TiNb2Fe2Pd [I4mm] was studied in DFT-PBEsol, where its near-Fermi-level density of states (DOS, window half-width ≈ 0.4 eV) equals 0.916 states/eV per atom, its Voigt–Reuss–Hill shear modulus equals 71.61 GPa, its Hill-averaged Young's modulus equals 193.2 GPa, its highest zone-center phonon frequency of the computed cell equals 326.2 cm^-1, its alloy formation enthalpy from the P4/mmm parent compounds Ti$_{3}$Fe$_{2}$Pd and Nb$_{3}$Fe$_{2}$Pd equals -10.56 meV atom⁻¹ and its Poisson's ratio from the Hill-averaged bulk and shear moduli equals 0.349.
VZr$_{2}$B$_{4}$ [Immm, no. 71] (+2.4% biaxial strain in the (001) plane) was studied in DFT-PBEsol, where its softest optical mode frequency at q = 0 (negative if unstable) equals 175.8 cm^-1.
Within MACE-MPA-0 (machine-learned potential), Ga$_{2}$MnCr$_{3}$ [P4mm, no. 99] is found to have an elastic stiffness c44 of 114.7 GPa, a Poisson's ratio from the Hill-averaged bulk and shear moduli of 0.210, a v$_{L}$ (polycrystal) of 5.864 km s⁻¹, a shear sound speed (polycrystalline) of 3.554 km s⁻¹ and a Debye temperature from elastic wave velocities of 499.1 K.
Within rVV10, Sn$_{3}$WS$_{3}$Se$_{5}$ [P3m1, no. 156] is found to have a near-Fermi-level density of states (DOS, window half-width ≈ 0.4 eV) of 0.303 states/eV per atom, a Voigt–Reuss–Hill shear modulus of 19.88 GPa, a Hill-averaged Young's modulus of 50.67 GPa, an elastic stiffness c11 of 108.8 GPa, an elastic stiffness c12 of 33.25 GPa and an elastic stiffness c13 of 16.72 GPa.
Within MACE-MPA-0 (machine-learned potential), Ta2NbAsP2 [Amm2] (-3% uniaxial strain along [001]) is found to have an energy difference ΔE with respect to the unstrained lattice of 10.65 meV atom⁻¹ and a stress along the uniaxial loading direction (positive for tension) of -7.120 GPa.
Al$_{2}$PdV [P4/mmm, no. 123] was studied in DFT-PBEsol, where its Debye temperature from elastic wave velocities equals 457.8 K.
Within DFT-PBEsol, CsClI$_{6}$ [R-3m, no. 166] is found to have a theoretical density of 4.373 g/cm³, an average nearest-neighbor distance ⟨d$_{NN}$⟩ of 2.910 angstrom, a length of lattice vector a of 11.49 angstrom, a c-axis lattice parameter of 9.262 angstrom and an I-site bond distance averaged over the first neighbor shell of 2.744 angstrom.
Within DFT-r2SCAN, Ti3Ta2NbC6 [P-3m1] is found to have a cell volume per atom of 10.7 Å³ per atom.
ordered Ti$_{0.5}$Zr$_{0.5}$Zn [Fm-3m, no. 225] (on the lattice of HfZrZn2) was studied in DFT-HSE06, where its calculated electronic band gap equals 0.00 eV.
PdCo$_{2}$Mn [P4mm, no. 99] (at 3 GPa) was studied in DFT-PBEsol, where its near-Fermi-level density of states (DOS, window half-width ≈ 0.2 eV) equals 0.828 states/eV per atom, its avg. Fermi velocity v$_{F}$ equals 2.845 10⁵ m/s, its spin polarization near E$_{F}$ equals -24.32 % and its highest spin moment of any atom equals 3.365 Bohr magnetons.
Within DFT-PBEsol, Al$_{6}$N$_{5}$P [P31m, no. 157] is found to have a softest optical mode frequency at q = 0 (negative if unstable) of 196.1 cm^-1, an average high-frequency dielectric constant of 5.611, an orientation-averaged phonon thermal conductivity at 300 K of 69.08 W/(m K), a phonon thermal conductivity perpendicular to the c-axis at 300 K of 66.59 W/(m K), a lattice thermal conductivity in the c direction at 300 K of 74.06 W/(m K) and a κ$_{l}$,avg (300 K, no isotope scattering) of 69.11 W/(m K).
Within DFT-PBEsol, PtCaP [I4$_{1}$md, no. 109] is found to have an elastic stiffness c33 of 221.8 GPa, an elastic stiffness c44 of 42.14 GPa, a directionally averaged bare plasma frequency of 4.031 eV, a bare in-plane plasma frequency ω$_{p}$,ab of 4.193 eV, a ħω_p,c of 3.685 eV and a ρ × λ (directional average) of 18.84 10⁻¹⁶ Ω m².
Hf$_{4}$C$_{3}$O [Cmmm, no. 65] was studied in optPBE-vdW, where its near-Fermi-level density of states (DOS, window half-width ≈ 0.2 eV) equals 0.225 states/eV per atom.
IrMo$_{2}$Si$_{3}$ [P4/mmm, no. 123] was studied in HSEsol, where its near-Fermi-level density of states (DOS, window half-width ≈ 0.2 eV) equals 0.511 states/eV per atom.
CrBaF$_{6}$ [R-3m, no. 166] (-1% biaxial strain in the (0001) plane) was studied in r2SCAN+SOC, where its highest spin moment of any atom equals 2.000 Bohr magnetons and its largest orbital moment magnitude on any atom equals 0.153 Bohr magnetons.
HfZnN$_{2}$ [I-42d, no. 122] was studied in DFT-r2SCAN, where its orientation-averaged phonon thermal conductivity at 300 K equals 21.58 W/(m K), its phonon thermal conductivity perpendicular to the c-axis at 300 K equals 20.83 W/(m K), its lattice thermal conductivity in the c direction at 300 K equals 23.09 W/(m K) and its κ$_{l}$,avg (300 K, no isotope scattering) equals 22.84 W/(m K).